Relaxed structures from a DFT study of these cases:
- an N vacancy with added O near the interface of Si3N4 on Si(001)
- an N vacancy near the interface of Si3N4 on Si(001)

They can include metastable forms and reference structures, such as a clean host or a free molecule. Learned potentials proposed many of the starting structures, and made any amorphous part.

A periodic cell (H18N71OSi163, charge -1), relaxed in r2SCAN:
253
Lattice="11.5491 0 0 0 11.5491 0 0.5542 0.4135 28.1478" pbc="T T T"
N 6.851 3.531 0.008
Si 6.548 8.95 0.014
N 11.389 5.011 0.068
N 6.545 10.639 0.103
H 0.085 5.981 0.226
N 4.023 3.936 0.454
N 4.147 0.218 0.554
Si 9.703 0.454 0.78
Si 9.911 4.55 0.96
Si 9.704 8.468 0.951
Si 2.466 3.454 1.127
Si 5.631 3.801 1.195
Si 2.538 11.518 1.216
Si 2.808 7.726 1.322
Si 5.638 11.415 1.392
Si 5.205 7.838 1.532
Si 9.958 2.365 2.205
Si 2.118 5.664 2.337
Si 9.761 6.386 2.359
Si 5.878 5.811 2.496
Si 9.624 10.203 2.472
Si 5.984 1.92 2.561
Si 2.159 9.642 2.57
Si 2.259 1.803 2.693
Si 5.713 9.683 2.917
Si 8.027 2.165 3.718
Si 0.175 6.061 3.692
Si 0.193 2.151 3.78
Si 7.867 6.055 3.763
Si 0.093 9.887 3.762
Si 3.962 5.778 3.883
Si 7.82 9.853 3.948
Si 4.14 1.936 4.046
Si 3.84 9.742 4.213
Si 0.177 4.114 5.103
Si 7.925 4.085 5.112
Si 0.163 7.93 5.139
Si 0.161 0.228 5.191
Si 7.889 0.275 5.226
Si 7.85 7.891 5.24
Si 4.045 3.934 5.297
Si 3.951 7.709 5.319
Si 4.004 0.129 5.491
Si 9.825 4.067 6.516
Si 9.807 0.188 6.603
Si 2.059 4.041 6.559
Si 6.018 4.042 6.562
Si 5.933 7.85 6.61
Si 2.02 7.855 6.613
Si 9.808 7.867 6.556
Si 2.011 0.211 6.688
Si 6.011 0.195 6.691
Si 9.813 2.162 7.921
Si 9.815 5.956 7.942
Si 2.036 2.165 7.985
Si 5.978 2.16 7.986
Si 2.055 5.941 7.961
Si 5.971 5.94 7.97
Si 2.068 9.776 7.978
Si 5.979 9.769 7.994
Si 9.81 9.777 7.957
Si 4.004 2.174 9.296
Si 7.912 2.164 9.326
Si 11.716 5.943 9.346
Si 4.008 5.968 9.294
Si 7.895 5.956 9.327
Si 4.016 9.788 9.318
Si 11.688 2.166 9.357
Si 7.901 9.755 9.362
Si 11.72 9.757 9.362
Si 4.012 0.209 10.598
Si 7.913 0.207 10.626
Si 11.721 0.191 10.636
Si 3.998 4.085 10.695
Si 7.893 4.074 10.736
Si 4.014 7.855 10.712
Si 11.725 4.075 10.758
Si 7.89 7.827 10.759
Si 11.734 7.828 10.759
Si 5.951 0.234 11.912
Si 2.104 0.233 11.973
Si 9.824 11.715 12.005
Si 2.117 4.098 12.126
Si 5.918 4.091 12.053
Si 9.814 4.087 12.119
Si 2.121 7.841 12.145
Si 5.925 7.836 12.104
Si 9.817 7.797 12.139
Si 5.907 2.123 13.311
Si 9.876 2.1 13.337
Si 2.073 9.88 13.334
Si 5.967 9.885 13.267
Si 2.152 2.124 13.39
Si 9.798 9.787 13.368
Si 2.14 5.944 13.645
Si 5.895 5.922 13.568
Si 9.832 5.924 13.633
Si 7.881 2.038 14.524
Si 4.045 10.016 14.578
Si 11.793 2.111 14.73
Si 7.843 9.771 14.667
Si 11.713 9.835 14.719
Si 4.056 2.16 14.791
Si 7.824 5.863 14.931
Si 4.049 5.929 15.133
Si 11.778 5.925 15.072
Si 7.891 11.748 15.924
Si 4.075 8.231 16.002
Si 4.033 0.252 16.147
Si 7.927 3.752 16.067
Si 7.706 7.901 16.129
Si 11.662 11.758 16.079
Si 11.756 8.033 16.23
Si 0.322 3.841 16.344
Si 4.092 3.769 16.546
H 9.55 9.942 17.006
Si 9.823 3.151 17.316
Si 9.64 8.472 17.251
Si 9.697 0.667 17.359
Si 2.268 8.647 17.396
Si 6.072 11.71 17.381
Si 5.864 8.566 17.48
Si 2.026 11.742 17.451
Si 6.227 3.207 17.622
Si 2.127 3.29 17.984
N 6.117 10.157 18.178
N 2.065 10.194 18.31
N 6.321 1.552 18.445
N 1.779 1.595 18.54
N 2.644 7.33 18.491
H 0.374 5.081 18.694
N 5.552 7.438 18.752
N 9.654 3.99 18.885
N 6.634 4.332 18.918
H 6.845 10.131 18.911
H 6.366 6.93 19.084
O 11.262 7.215 19.221
N 4.09 5.085 19.412
Si 4.104 6.792 19.39
Si 10.133 8.423 19.514
Si 9.886 11.162 19.544
Si 1.278 7.251 19.559
N 11.075 9.899 19.591
Si 8.145 4.078 19.684
Si 11.107 4.459 19.728
Si 1.212 10.108 19.863
Si 0.831 1.44 20.03
N 10.738 0.979 20.154
Si 6.429 1.654 20.215
H 10.1 1.763 20.236
Si 5.394 4.278 20.17
Si 2.544 4.618 20.157
N 8.585 10.476 20.326
N 0.559 3.149 20.488
N 7.782 2.645 20.648
N 1.627 8.637 20.562
N 5.09 2.674 20.656
N 1.775 6.119 20.665
N 1.568 11.53 20.837
N 9.245 7.839 20.925
H 3.963 10.122 20.907
N 8.337 5.088 21.077
H 6.089 8.571 21.131
N 4.127 7.11 21.178
N 10.864 5.153 21.307
N 5.974 0.551 21.503
Si 2.539 7.58 21.514
Si 8.342 9.326 21.523
H 6.517 5.751 21.623
N 5.786 5.052 21.674
Si 9.507 6.231 21.669
N 3.14 4.302 21.798
N 6.607 9.189 21.751
N 3.98 10.366 21.897
Si 8.298 3.62 21.984
Si 11.262 3.566 21.975
Si 4.88 1.789 22.13
Si 4.28 5.641 22.19
Si 2.652 11.448 22.224
N 9.808 2.819 22.333
Si 5.698 10.552 22.267
N 3.171 1.548 22.365
H 11.576 8.755 22.469
Si 2.518 3.079 22.828
H 11.027 11.543 22.778
N 11.276 7.972 23.039
N 0.818 3.021 23.138
N 2.384 8.008 23.093
N 8.942 9.552 23.227
N 9.227 6.464 23.405
N 8.009 3.812 23.696
N 8.221 0.952 23.833
N 5.435 2.046 23.796
Si 9.123 2.411 23.848
Si 9.778 8.115 23.81
N 2.085 10.803 23.794
N 10.886 11.523 23.788
N 4.202 5.916 23.898
Si 1.063 7.409 23.924
N 6.037 10.83 23.988
N 1.327 5.764 24.069
Si 9.215 11.076 24.144
H 4.449 7.915 24.194
Si 2.657 9.206 24.272
Si 6.583 0.888 24.414
N 3.049 3.51 24.381
H 0.574 5.244 24.509
Si 8.382 5.335 24.46
Si 2.804 5.192 24.726
N 4.293 8.803 24.663
Si 0.79 11.519 24.748
Si 11.986 2.729 24.78
N 7.02 6.28 24.887
N 10.282 2.504 25.03
Si 5.473 5.627 25.007
Si 4.455 2.788 25.053
N 1.39 8.412 25.309
Si 5.541 9.768 25.254
N 1.288 1.471 25.494
N 10.087 8.395 25.545
N 5.218 4.129 25.788
N 8.803 10.842 25.837
N 11.949 4.06 25.867
N 9.121 4.889 25.991
N 11.881 10.704 26.13
N 6.569 1.007 26.167
Si 10.306 3.712 26.21
Si 11.651 9.026 26.242
N 3.916 1.714 26.293
N 6.973 8.833 26.269
Si 8.811 9.229 26.333
Si 6.752 7.068 26.43
N 2.795 5.338 26.47
N 4.742 10.563 26.507
N 5.173 6.516 26.562
Si 2.296 1.704 26.907
Si 5.032 0.621 26.976
H 4.019 10.027 26.968
Si 7.994 11.938 27.006
Si 1.405 4.559 27.132
Si 4.422 5.061 27.057
H 10.256 3.253 27.597
Si 8.579 5.08 27.655
N 7.78 6.577 27.675
Si 11.988 11.067 27.804
N 9.022 1.327 27.889
N 2.05 3.17 27.916
H 2.977 8.326 28.041
N 8.831 9.002 28.048
N 11.595 9.241 28.015
N 2.026 11.877 27.976
H 7.74 2.975 28.101
H 8.375 7.31 28.051

A periodic cell (H18N71OSi163, charge +1), relaxed in HSE06:
253
Lattice="11.5491 0 0 0 11.5491 0 0.5542 0.4135 28.1478" pbc="T T T"
N 6.837 3.521 0.012
N 11.381 5.008 0.062
Si 6.558 8.94 0.05
N 6.542 10.629 0.108
H 0.057 5.983 0.213
N 4.023 3.949 0.431
N 4.153 0.233 0.558
Si 9.696 0.454 0.799
Si 9.912 4.538 0.964
Si 9.71 8.46 0.975
Si 2.468 3.481 1.125
Si 5.619 3.801 1.196
Si 2.547 11.533 1.234
Si 2.815 7.733 1.345
Si 5.637 11.414 1.402
Si 5.208 7.829 1.561
Si 9.958 2.362 2.216
Si 2.122 5.668 2.342
Si 9.769 6.373 2.366
Si 5.882 5.798 2.508
Si 9.626 10.203 2.483
Si 5.981 1.921 2.567
Si 2.17 9.651 2.582
Si 2.266 1.823 2.692
Si 5.715 9.683 2.928
Si 8.027 2.161 3.721
Si 0.182 6.05 3.7
Si 0.199 2.148 3.783
Si 7.873 6.043 3.77
Si 0.1 9.885 3.767
Si 3.964 5.77 3.886
Si 7.824 9.848 3.957
Si 4.141 1.933 4.051
Si 3.842 9.738 4.226
Si 0.184 4.105 5.111
Si 7.931 4.074 5.12
Si 0.171 7.923 5.139
Si 0.167 0.224 5.193
Si 7.894 0.271 5.227
Si 7.856 7.882 5.24
Si 4.049 3.927 5.304
Si 3.954 7.699 5.318
Si 4.005 0.127 5.494
Si 9.832 4.052 6.52
Si 9.813 0.177 6.602
Si 2.066 4.027 6.567
Si 6.023 4.028 6.565
Si 2.026 7.843 6.614
Si 5.936 7.835 6.604
Si 9.815 7.853 6.553
Si 2.014 0.201 6.691
Si 6.014 0.187 6.685
Si 9.82 2.144 7.923
Si 9.821 5.942 7.939
Si 2.044 2.15 7.992
Si 5.983 2.143 7.985
Si 2.062 5.929 7.964
Si 5.975 5.928 7.966
Si 2.075 9.765 7.977
Si 5.98 9.757 7.977
Si 9.817 9.763 7.95
Si 4.015 2.148 9.302
Si 7.917 2.141 9.321
Si 7.898 5.938 9.318
Si 11.72 5.926 9.343
Si 4.017 5.952 9.295
Si 7.898 9.737 9.339
Si 4.028 9.771 9.31
Si 11.695 2.144 9.359
Si 11.726 9.741 9.357
Si 4.032 0.179 10.605
Si 7.92 0.176 10.611
Si 11.733 0.169 10.639
Si 4.012 4.062 10.689
Si 7.893 4.052 10.722
Si 4.023 7.844 10.707
Si 7.877 7.815 10.735
Si 11.729 4.055 10.751
Si 11.737 7.812 10.751
Si 5.977 0.196 11.921
Si 2.121 0.193 11.974
Si 9.823 11.681 11.992
Si 2.127 4.071 12.108
Si 5.929 4.063 12.053
Si 9.811 4.065 12.099
Si 2.128 7.821 12.132
Si 5.931 7.812 12.106
Si 9.799 7.795 12.099
Si 5.938 2.09 13.31
Si 9.865 2.069 13.309
Si 2.081 9.843 13.348
Si 5.998 9.849 13.287
Si 2.183 2.094 13.368
Si 9.805 9.76 13.367
Si 2.151 5.919 13.614
Si 5.889 5.892 13.567
Si 9.787 5.93 13.57
Si 7.903 2.026 14.551
Si 4.066 9.957 14.579
Si 11.795 2.053 14.66
Si 7.878 9.743 14.7
Si 11.71 9.795 14.734
Si 4.085 2.097 14.774
Si 7.817 5.854 14.928
Si 11.736 5.956 14.949
Si 4.045 5.871 15.133
Si 7.884 11.731 15.948
Si 4.129 8.168 16.005
Si 7.89 3.756 16.091
Si 11.623 3.881 16.108
Si 4.028 11.747 16.137
Si 11.662 11.733 16.068
Si 7.769 7.871 16.168
Si 11.826 7.972 16.24
Si 4.138 3.68 16.535
H 9.625 9.809 17.169
Si 9.7 0.708 17.337
Si 9.782 3.211 17.339
Si 9.74 8.312 17.319
O 1.109 3.833 17.401
Si 2.336 8.597 17.405
Si 2.02 11.646 17.435
Si 6.047 11.698 17.384
Si 5.911 8.537 17.501
Si 6.236 3.215 17.641
Si 2.355 3.024 18.115
N 6.104 10.145 18.197
N 2.094 10.125 18.312
N 6.281 1.552 18.456
N 1.779 1.423 18.581
N 2.799 7.405 18.575
N 5.672 7.448 18.846
N 9.872 4.129 18.908
N 6.72 4.34 18.94
H 6.408 6.752 18.918
H 6.879 10.109 18.868
H 11.627 7.504 18.962
N 4.145 5.111 19.396
Si 4.178 6.819 19.395
Si 9.939 11.148 19.444
Si 1.399 7.164 19.541
N 11.107 9.862 19.512
N 1.267 5.475 19.647
Si 9.809 8.685 19.63
Si 8.282 4.09 19.672
Si 11.375 4.515 19.85
Si 1.209 10.023 19.828
Si 0.801 1.349 20.048
Si 2.634 4.406 19.961
N 10.699 0.895 20.233
Si 6.425 1.694 20.193
Si 5.474 4.351 20.197
N 8.748 10.069 20.151
H 10.079 1.694 20.308
N 0.563 3.033 20.514
N 7.854 2.601 20.591
N 1.646 8.569 20.613
N 5.166 2.75 20.734
H 4.028 10.447 20.75
H 6.245 8.774 20.857
N 1.535 11.44 20.861
N 9.288 7.747 21.017
N 8.373 5.038 21.115
N 3.889 7.124 21.122
N 5.881 0.501 21.446
N 10.917 5.096 21.432
Si 3.01 8.471 21.624
Si 8.379 9.202 21.623
N 3.001 4.382 21.698
N 5.703 5.2 21.67
H 6.44 5.886 21.728
N 6.633 9.181 21.709
N 3.893 10.176 21.733
Si 9.551 6.148 21.754
Si 11.252 3.464 21.995
Si 8.331 3.557 21.979
Si 4.887 1.79 22.142
Si 4.131 5.702 22.15
N 3.173 1.542 22.284
N 9.805 2.718 22.34
Si 5.742 10.525 22.278
Si 2.575 11.466 22.25
H 11.562 8.717 22.394
Si 2.491 3.099 22.758
H 11.026 11.574 22.815
N 0.823 2.966 23.146
N 11.325 7.989 23.052
N 2.471 8.235 23.146
N 8.968 9.529 23.247
N 9.267 6.439 23.461
N 8.029 3.784 23.682
N 8.224 0.923 23.843
N 5.428 2.001 23.793
Si 9.838 8.083 23.849
N 10.897 11.514 23.822
Si 9.131 2.387 23.878
N 4.162 5.958 23.864
Si 1.164 7.485 23.872
N 2.133 10.874 23.851
N 1.396 5.83 23.99
N 6.044 10.795 23.971
Si 9.234 11.066 24.188
N 3.075 3.516 24.293
H 0.578 5.331 24.312
H 4.394 7.906 24.337
Si 6.589 0.868 24.432
Si 8.377 5.306 24.483
Si 2.674 9.292 24.456
Si 2.805 5.188 24.71
N 4.316 8.834 24.74
Si 12 2.751 24.798
Si 0.793 11.56 24.796
N 7.013 6.267 24.861
N 10.299 2.515 25.041
Si 4.444 2.784 25.034
Si 5.45 5.644 24.962
N 1.406 8.425 25.341
Si 5.593 9.761 25.314
N 1.288 1.503 25.533
N 10.107 8.403 25.562
N 5.199 4.142 25.734
N 11.958 4.117 25.824
N 8.798 10.825 25.854
N 9.103 4.864 26.004
N 6.574 0.996 26.165
Si 10.326 3.732 26.219
N 11.906 10.711 26.154
N 3.915 1.735 26.293
N 6.981 8.825 26.268
Si 11.658 9.037 26.275
N 2.796 5.325 26.442
Si 6.747 7.053 26.415
Si 8.816 9.215 26.361
N 5.161 6.517 26.516
N 4.75 10.594 26.507
Si 2.3 1.724 26.942
Si 5.033 0.646 26.991
Si 4.423 5.057 27.032
H 4.092 10.031 27.027
Si 7.997 11.93 27.03
Si 1.4 4.572 27.122
H 10.325 3.25 27.602
Si 8.565 5.066 27.67
N 7.769 6.567 27.659
Si 11.992 11.08 27.837
N 9.029 1.324 27.889
N 2.046 3.192 27.916
N 11.592 9.254 28.03
N 2.03 11.894 27.995
H 7.737 2.97 28.12
H 8.351 7.3 28.052
H 2.998 8.332 28.06
N 8.833 8.982 28.063

A periodic cell (H18N71OSi163, net moment 1 μB), relaxed in HSE06:
253
Lattice="11.5491 0 0 0 11.5491 0 0.5542 0.4135 28.1478" pbc="T T T"
N 6.842 3.523 0.009
Si 6.564 8.942 0.046
N 11.385 5.012 0.066
N 6.549 10.63 0.108
H 0.061 5.987 0.214
N 4.029 3.946 0.431
N 4.158 0.237 0.557
Si 9.703 0.456 0.794
Si 9.917 4.542 0.966
Si 9.718 8.464 0.968
Si 2.474 3.479 1.125
Si 5.626 3.8 1.195
Si 2.552 11.532 1.23
Si 2.828 7.729 1.343
Si 5.644 11.414 1.4
Si 5.22 7.827 1.559
Si 9.968 2.361 2.214
Si 2.134 5.665 2.342
Si 9.78 6.376 2.366
Si 5.893 5.796 2.507
Si 9.639 10.202 2.479
Si 5.992 1.918 2.565
Si 2.183 9.648 2.578
Si 2.277 1.819 2.69
Si 5.728 9.681 2.926
Si 8.04 2.154 3.72
Si 0.197 6.046 3.698
Si 0.212 2.143 3.78
Si 7.886 6.037 3.77
Si 0.115 9.879 3.763
Si 3.978 5.763 3.887
Si 4.154 1.924 4.05
Si 7.838 9.843 3.954
Si 3.856 9.731 4.224
Si 0.203 4.098 5.109
Si 7.948 4.067 5.118
Si 0.192 7.917 5.137
Si 0.188 0.218 5.189
Si 7.913 0.263 5.226
Si 7.873 7.876 5.239
Si 4.066 3.917 5.302
Si 3.973 7.693 5.319
Si 4.026 0.118 5.496
Si 9.852 4.042 6.516
Si 9.836 7.843 6.548
Si 9.837 0.17 6.595
Si 2.084 4.017 6.567
Si 6.041 4.013 6.561
Si 2.046 7.834 6.616
Si 5.956 7.827 6.606
Si 2.034 0.191 6.691
Si 6.036 0.174 6.688
Si 9.846 2.134 7.919
Si 9.846 5.931 7.934
Si 9.848 9.755 7.939
Si 2.067 2.139 7.994
Si 6.008 2.131 7.987
Si 2.085 5.917 7.965
Si 5.996 5.911 7.959
Si 6.009 9.745 7.985
Si 2.101 9.755 7.979
Si 4.04 2.134 9.303
Si 7.947 2.127 9.32
Si 0.194 5.912 9.343
Si 4.043 5.935 9.293
Si 7.921 5.917 9.306
Si 7.942 9.723 9.335
Si 4.053 9.759 9.316
Si 11.718 2.132 9.361
Si 0.201 9.727 9.356
Si 4.057 0.168 10.613
Si 7.956 0.161 10.61
Si 11.756 11.703 10.638
Si 4.041 4.046 10.692
Si 7.929 4.038 10.719
Si 4.06 7.825 10.705
Si 7.924 7.792 10.717
Si 11.757 4.042 10.755
Si 0.218 7.798 10.752
Si 6.013 0.186 11.916
Si 2.139 0.182 11.978
Si 5.969 4.051 12.044
Si 9.854 11.664 12.001
Si 9.842 4.042 12.108
Si 2.156 4.05 12.111
Si 9.831 7.732 12.105
Si 2.162 7.797 12.127
Si 5.987 7.814 12.081
Si 5.969 2.077 13.304
Si 9.902 2.053 13.327
Si 9.798 9.71 13.333
Si 2.114 9.818 13.338
Si 6.014 9.843 13.286
Si 2.197 2.078 13.381
Si 5.965 5.904 13.524
Si 2.21 5.902 13.613
Si 9.874 5.875 13.622
Si 7.931 2.019 14.557
Si 4.087 9.985 14.593
Si 11.821 2.03 14.702
Si 7.892 9.746 14.705
Si 11.706 9.694 14.665
Si 4.117 2.118 14.758
Si 7.869 5.83 14.93
Si 0.296 5.827 15.028
Si 4.141 5.886 15.07
Si 4.158 8.166 15.978
Si 11.608 11.621 15.96
Si 7.885 11.735 15.972
Si 7.991 3.738 16.116
Si 3.969 0.238 16.155
Si 7.787 7.862 16.156
Si 11.856 7.902 16.219
Si 0.394 3.756 16.309
Si 4.111 3.77 16.451
H 9.679 9.776 17.161
Si 9.741 0.686 17.337
Si 9.767 8.277 17.3
Si 9.93 3.202 17.352
Si 2.352 8.556 17.381
Si 1.891 11.545 17.367
Si 6.011 11.723 17.379
Si 5.926 8.554 17.486
Si 2.155 2.706 17.645
Si 6.237 3.247 17.623
N 6.092 10.162 18.186
N 2.067 10.059 18.288
N 1.321 1.251 18.435
N 6.261 1.574 18.459
N 2.822 7.385 18.573
N 9.878 4.145 18.911
H 6.424 6.764 18.895
N 5.706 7.482 18.852
H 11.636 7.475 18.937
H 6.872 10.13 18.853
N 6.734 4.355 18.952
O 2.679 3.136 19.156
N 4.189 5.162 19.43
Si 4.215 6.86 19.405
Si 1.407 7.139 19.51
N 11.091 9.844 19.53
Si 9.914 11.128 19.469
N 1.278 5.423 19.576
Si 9.798 8.664 19.614
Si 8.296 4.085 19.67
Si 1.2 10.005 19.809
Si 11.369 4.485 19.865
Si 0.66 1.305 20.027
Si 2.7 4.492 19.98
N 8.709 10.027 20.116
Si 6.423 1.713 20.19
Si 5.508 4.378 20.222
N 10.593 0.799 20.421
N 0.453 2.983 20.519
H 9.959 1.571 20.596
N 7.868 2.596 20.593
N 1.638 8.542 20.601
H 4.021 10.461 20.74
N 5.208 2.787 20.785
N 1.534 11.437 20.833
H 6.234 8.783 20.853
N 9.286 7.737 21.019
N 8.381 5.033 21.12
N 3.92 7.162 21.134
N 5.875 0.509 21.447
N 10.936 5.108 21.439
Si 3.002 8.487 21.614
Si 8.366 9.191 21.608
N 2.998 4.427 21.71
N 5.724 5.233 21.702
N 6.62 9.182 21.711
N 3.882 10.19 21.723
H 6.443 5.938 21.751
Si 9.557 6.144 21.753
Si 11.231 3.457 22
Si 8.314 3.561 21.988
Si 4.889 1.8 22.147
Si 4.147 5.736 22.161
Si 2.56 11.485 22.222
N 3.172 1.559 22.284
H 11.554 8.682 22.343
Si 5.733 10.532 22.27
N 9.785 2.734 22.372
Si 2.487 3.115 22.747
H 11.007 11.598 22.804
N 0.819 2.984 23.148
N 11.324 7.999 23.051
N 2.468 8.25 23.139
N 8.96 9.534 23.236
N 9.265 6.442 23.462
N 8.007 3.793 23.698
N 5.424 2.002 23.803
Si 9.834 8.091 23.836
N 2.129 10.891 23.84
N 10.89 11.525 23.814
N 8.216 0.931 23.851
Si 9.112 2.401 23.899
N 4.161 5.979 23.878
Si 1.164 7.499 23.867
N 1.399 5.846 23.995
N 6.039 10.799 23.97
Si 9.23 11.072 24.178
N 3.076 3.529 24.287
H 0.574 5.339 24.283
H 4.38 7.913 24.345
Si 6.583 0.87 24.434
Si 2.669 9.312 24.443
Si 8.374 5.316 24.484
Si 2.804 5.198 24.712
N 4.306 8.843 24.744
Si 11.996 2.761 24.797
Si 0.788 11.57 24.783
N 7.014 6.279 24.869
Si 4.441 2.792 25.031
Si 5.451 5.653 24.967
N 10.294 2.524 25.052
N 1.407 8.439 25.335
Si 5.588 9.768 25.311
N 1.285 1.511 25.531
N 10.107 8.41 25.553
N 5.199 4.148 25.734
N 11.96 4.124 25.827
N 8.798 10.828 25.849
N 9.106 4.877 26.008
N 11.902 10.722 26.146
N 6.574 0.999 26.169
Si 10.329 3.744 26.223
N 3.914 1.744 26.294
N 6.981 8.831 26.271
Si 11.657 9.047 26.263
N 2.799 5.328 26.447
Si 6.748 7.059 26.423
Si 8.818 9.219 26.354
N 5.163 6.521 26.527
N 4.753 10.601 26.51
Si 2.299 1.729 26.939
Si 5.033 0.654 26.99
Si 4.425 5.059 27.034
H 4.086 10.041 27.021
Si 7.999 11.932 27.027
Si 1.403 4.576 27.123
H 10.325 3.262 27.607
Si 8.569 5.072 27.673
N 7.77 6.572 27.667
Si 11.995 11.085 27.828
N 9.032 1.325 27.887
N 2.047 3.194 27.918
N 11.596 9.26 28.02
N 2.034 11.895 27.991
H 7.744 2.973 28.115
H 8.357 7.305 28.054
H 3.01 8.328 28.058
N 8.84 8.985 28.058
